Calculated properties

formula	space group	case	functional	surface formation energy [J/m^2]
TiNbGe	P4/nmm, No. 129	(101) surface, film 9.7 angstroms in thickness	r2SCAN	2.5